Calculated properties

* WPtAu (P4/nmm, No. 129), (100)-oriented surface, slab thickness = 5.5 Å: PET-OMat-S (machine-learned potential) surface energy 1.65 J/m2
* Al2Cu (P21/m, No. 11), (010)-oriented surface, slab thickness = 7.0 Å: HSE06 (remark: doubtful: it includes the strain energy of another functional's geometry) surface energy 0.99 J/m2
* Ca3RhCu (Pmmn, No. 59), (001)-oriented surface, slab thickness = 12.9 Å: PET-OMAD-S (machine-learned potential) surface energy 0.62 J/m2
* Li3OsO4 (C2/m, No. 12), (010)-oriented surface, slab thickness = 7.2 Å: N12 (remark: not the ground state; doubtful: it includes the strain energy of another functional's geometry) surface energy 1.00 J/m2
* Ti2CrCN2 (Immm, No. 71), (001)-oriented surface, slab thickness = 13.3 Å: r²SCAN surface energy 2.87 J/m2
* IrAl3 (P63/mmc, No. 194), (0001)-oriented surface, slab thickness = 7.7 Å: rMS-RPBEl surface energy 1.58 J/m2
* In4AlN2As3 (R3m), (11-20) surface, 7.8 Å film: BLYP (remark: doubtful: it includes the strain energy of another functional's geometry) surface energy 0.21 J/m2
* TaNbC2 (I41/amd, No. 141), (001)-oriented surface, slab thickness = 11.1 Å: OFR2 (remark: doubtful: it includes the strain energy of another functional's geometry) surface energy 1.66 J/m2
* Ti2RuB2 (P4/mbm), (100) surface, 11.6 Å film: PBEsol surface energy 3.85 J/m2
* VMo4GeSi2 (I4/mcm), (101) surface, 6.5 Å film: PET-OMat-S (machine-learned potential) surface energy 2.05 J/m2
* YCu4Zn2 (I4/mmm, No. 139), (100)-oriented surface, slab thickness = 6.4 Å: HSE06 (remark: doubtful: it includes the strain energy of another functional's geometry) surface energy 1.35 J/m2
* In3Ga2Sn2 (C2/m, No. 12), (100)-oriented surface, slab thickness = 10.2 Å: r²SCAN (remark: doubtful: it includes the strain energy of another functional's geometry) surface energy 0.40 J/m2
* V5Al2 (C2/m, No. 12), (100)-oriented surface, slab thickness = 13.7 Å: r²SCAN surface energy 2.60 J/m2
* CaNiGa4 (Pmma, No. 51), (001)-oriented surface, slab thickness = 13.6 Å: BEEF-vdW (remark: doubtful: it includes the strain energy of another functional's geometry) surface energy 0.63 J/m2
* In3AsS3 (Cm, No. 8), (010)-oriented surface, slab thickness = 8.1 Å: LDA (remark: doubtful: it includes the strain energy of another functional's geometry) surface energy 0.44 J/m2
* Bi2AsS2 (C2/m), (010) surface, 4.0 Å film: HISS (remark: doubtful: it includes the strain energy of another functional's geometry) surface energy 0.34 J/m2
* Hf2TiNi2 (Immm, No. 71), (001)-oriented surface, slab thickness = 12.6 Å: vdW-DF3-opt2 (remark: doubtful: it includes the strain energy of another functional's geometry) surface energy 2.38 J/m2
* VNi2Zn (P4/mmm), (110) surface, 9.0 Å film: HISS (remark: doubtful: it includes the strain energy of another functional's geometry) surface energy 2.24 J/m2
* MgCd2SSe2 (P3m1, No. 156), (11-20)-oriented surface, slab thickness = 7.8 Å: HSE06 (remark: doubtful: it includes the strain energy of another functional's geometry) surface energy 0.48 J/m2
* InAlPSb (P21/m, No. 11), (010)-oriented surface, slab thickness = 9.9 Å: HSE12+SOC (remark: doubtful: it includes the strain energy of another functional's geometry) surface energy 0.35 J/m2
* TiNiAl6 (C2/m), (010) surface, 7.8 Å film: PBEsol surface energy 1.47 J/m2
* MnAlB (C2/m), (010) surface, 5.8 Å film: PET-OMat-S (machine-learned potential) surface energy 2.11 J/m2
* HfZrBi (Pnma, No. 62), (001)-oriented surface, slab thickness = 14.2 Å: PBEsol surface energy 1.49 J/m2
* Pd2AuBi (Fm-3m), (110) surface, 4.6 Å film: PBEsol surface energy 0.93 J/m2